Calculations on gaseous InH2(hmds) (name: (bis(trimethylsilyl)amido)dihydridoindium) with ωB97M-V without VV10//ωB97X-D3(BJ) yield a molecular dipole moment of 0.20 D.

With ωB97M-V without VV10//ωB97X-D3(BJ), we obtain for gaseous NbCl4(NCO) (name: tetrachloro(isocyanato)niobium) a molecular dipole moment of 0.20 D.

Calculations on gaseous GaH2(SMe) with PBE0-D3(BJ) yield a dipole moment μ of 1.42 D, an ε_HOMO of -7.12 eV, a calculated H-L gap of 5.74 eV, a ZPE correction to the electronic energy of 138.1 kJ mol⁻¹, a S° at T = 298 K of 318 J/(mol K) and a harmonic frequency of the strongest IR band of 2022 cm^-1.

Calculations on gaseous CoCl2(OH) (name: dichloro(hydroxo)cobalt) with ωB97M-V without VV10//ωB97X-D3(BJ) yield a molecular dipole moment of 2.01 D.

With PBE0-D3(BJ), we obtain for gaseous AlH2(nPr) a dipole moment μ of 0.94 D, an ε_HOMO of -7.50 eV, a calculated H-L gap of 6.20 eV, a ZPE correction to the electronic energy of 277.4 kJ mol⁻¹, a S° at T = 298 K of 337 J/(mol K) and a harmonic frequency of the strongest IR band of 1901 cm^-1.

With ωB97M-V without VV10//ωB97X-D3(BJ), we obtain for gaseous BCl(OEt) (name: chloro(ethoxo)boron) a molecular dipole moment of 2.79 D.

With PBE0-D3(BJ), we obtain for gaseous Bi(NEtMe)3 a dipole moment μ of 1.10 D, an ε_HOMO of -5.55 eV, a calculated H-L gap of 5.03 eV, a ZPE correction to the electronic energy of 865.5 kJ mol⁻¹, a S° at T = 298 K of 600 J/(mol K) and a harmonic frequency of the strongest IR band of 2944 cm^-1.

Calculations on gaseous MeCpH (MeCpH: 1-methylcyclopentadiene) with ωB97X-D3(BJ) yield a molecular dipole moment of 0.74 D.